PET-OMat-S (machine-learned potential) run on Rh6BSn4 (P63/mmc), neutral Sn vacancy (site 1 of 3), 44-atom cell, from the pure elements finished: E_form = 3.04 eV
PET-OMAD-S (machine-learned potential) run on orthorhombic ordered BaS₀.₅Te₀.₅ (Pmmn, No. 59) finished: bulk modulus = 37 GPa
DFT-LDA run on monoclinic BiCsO₂ (C2/c, No. 15), neutral Vac_Bi center, 32-atom supercell, referenced to the pure elements (remark: doubtful: it includes the strain energy of another functional's geometry) finished: E_form = 4.37 eV
r2SCAN meta-GGA run on orthorhombic C₅Si₃Ti₂ (Imm2, No. 44), neutral Vac_C center (next to 4 Si), periodic cell with 50 atoms finished: mean radial shift ⟨Δr⟩ of the defect's first neighbours (negative if inward) = 0.211 Å, max. displacement of host atoms = 0.352 Å
r2SCAN meta-GGA run on Co8Al3B (P422) finished: magnetization M = 0.96 μB/atom
r2SCAN meta-GGA run on tetragonal Co₂CuRu (1 0 0) (I4̄m2, No. 119), 7.0 Å thick film finished: theoretical E_gap = 0.00 eV
r2SCAN meta-GGA run on Sc4Pd2Ag (R-3m) finished: density of states within about 0.2 eV of the Fermi energy = 0.757 states/eV per atom
rVV10 run on orthorhombic ordered SnGe₁.₅Si₀.₅N₄ (Imm2, No. 44), neutral Vac_Sn center, periodic cell with 28 atoms (remark: doubtful: the run may have ended in a false, metastable or unconverged electronic or spin state) finished: total spin magnetic moment of the cell = 0.002 μ_B, highest spin magnetic moment among all atomic sites = 0.001 μ_B
r2SCAN meta-GGA run on tetragonal AsCu₃Pd₄ (I4/mmm, No. 139), neutral Pd_As center, periodic cell with 32 atoms finished: mean radial shift ⟨Δr⟩ of the defect's first neighbours (negative if inward) = 0.037 Å, max. displacement of host atoms = 0.189 Å
r2SCAN meta-GGA run on V6MoAl (Amm2) finished: density of states within about 0.4 eV of the Fermi energy = 1.071 states/eV per atom
DFT (PBEsol) run on rhombohedral CCrNZr (112̄0) (R3m, No. 160), 7.9 Å thick film (remark: not the ground state; doubtful: the cells may be in different spin or electronic states, so their differences needn't come from the stated change) finished: magnetization M = 0.01 μB/atom
vdW-DF3-opt1 run on AlB2-type B₂Y, Ga_B center, substitution level 1/16 finished: density of states within about 0.4 eV of the Fermi energy = 0.345 states/eV per atom
PBEsol+DMFT run on CoNiCuAl3 (P4mm), Fe substituting for Ni, 1 in 4 finished: largest persistent d-electron local moment in the paramagnet = 0.696 μ_B, instantaneous d-shell moment (maximum over sites) = 1.700 μ_B
r2SCAN meta-GGA run on triclinic ClCuI (P1̄, No. 2) (remark: doubtful: it includes the strain energy of another functional's geometry) finished: formation enthalpy = -0.50 eV atom⁻¹
r2SCAN meta-GGA run on D03 Fe₃Ge, Ta_Fe center (next to 4 Fe and 4 Ge), substitution level 1/24 finished: density of states within about 0.4 eV of the Fermi energy = 0.690 states/eV per atom, spin polarization around the Fermi energy = -46.58 %, total spin magnetic moment of the cell = 54.22 μ_B, highest spin magnetic moment among all atomic sites = 2.817 μ_B
DFT (PBEsol) run on monoclinic ordered In₀.₂₅Ga₀.₇₅P₀.₅Sb₀.₅ (C2, No. 5) finished: transverse elastic wave velocity in the polycrystal = 2.632 km s⁻¹, θD from the mean sound velocity = 297.0 K
r2SCAN+D3(BJ)-ATM run on AlPSiS (P3m1) finished: cell volume per atom = 21.4 Å3/atom
BLYP+SOC run on MnFe3Ni2 (C2/m) (remark: doubtful) finished: density of states within about 0.4 eV of the Fermi energy = 1.134 states/eV per atom, highest spin magnetic moment among all atomic sites = 2.124 μ_B, largest absolute orbital contribution to an atom's magnetic moment = 0.050 μ_B
DFT-LDA run on TiSi3C4 (Amm2), neutral Li interstitial, 64-atom cell, from the pure elements (remark: doubtful: it includes the strain energy of another functional's geometry) finished: E_form = 0.43 eV
AM05 run on HfZr3P4 (P3m1), neutral P vacancy (site 2 of 4), 32-atom cell finished: density of states within about 0.4 eV of the Fermi energy = 0.365 states/eV per atom
rVV10+SOC run on rhombohedral F₂O₂U (R3̄m, No. 166), two-dimensional crystal, layer count 1 finished: cleaving energy = 0.25 J/m2
PET-OMAD-S (machine-learned potential) run on SrAu2ZnSn (I-4m2) (remark: without LO-TO splitting) finished: highest Γ-point phonon frequency = 158 cm^-1
r2SCAN+D3(BJ)-ATM run on monoclinic ordered WSe₁.₅Te₀.₅ (P2/m, No. 10), two-dimensional crystal, layer count 1 finished: electron effective mass m* = 0.38 m_0
mBEEF run on orthorhombic O₃Sr (1 0 0) (Aea2, No. 41), 8.8 Å thick film finished: theoretical direct gap Eg,dir = 3.132 eV
r2SCAN+D3(BJ)-ATM run on tetragonal AuGa₂Pt₂ (1 0 0) (P4/mbm, No. 127), 3.7 Å thick film finished: density of states within about 0.2 eV of the Fermi energy = 0.409 states/eV per atom
WC run on ScAsTe (Pnma), (010) surface, 3.9 Å film finished: theoretical E_gap = 0.00 eV
rev-vdW-DF2 run on monoclinic AgBiSe₃Sr (0 1 0) (P2₁/m, No. 11), 10.4 Å thick film (remark: doubtful: it includes the strain energy of another functional's geometry) finished: E_surf = 0.59 J/m2
rigid-ion Morse (force field) run on tetragonal Li₂MgO₄Ti (1 0 0) (I4̄m2, No. 119), 6.0 Å thick film finished: E_surf = 1.05 J/m2
DFT (PBEsol) run on hexagonal AuN₃Ti₄ (P6₃/mmc, No. 194), B_N center (site 2 of 2), x_B = 5.56% finished: density of states within about 0.4 eV of the Fermi energy = 0.464 states/eV per atom
r2SCAN meta-GGA run on orthorhombic BiCoCuIn (Pmn2₁, No. 31) finished: cell parameter a = 4.004 Å, b = 6.673 Å, cell parameter along the c axis = 5.306 Å, volumetric mass density = 10.45 g/cc, mean nearest-neighbour (NN) spacing = 2.611 Å, mean Bi–neighbor distance (7 nearest neighbors) = 2.869 Å
optPBE-vdW run on La2AuGe (Fm-3m), (110) surface, 7.9 Å film finished: density of states within about 0.2 eV of the Fermi energy = 1.041 states/eV per atom
HISS run on cubic O₆RuSr₂Ti (Fm3̄m, No. 225), La_Sr center, substitution level 1/8 finished: density of states within about 0.4 eV of the Fermi energy = 0.052 states/eV per atom, spin polarization around the Fermi energy = -100 %, total spin magnetic moment of the cell = 7 μ_B, highest spin magnetic moment among all atomic sites = 1.208 μ_B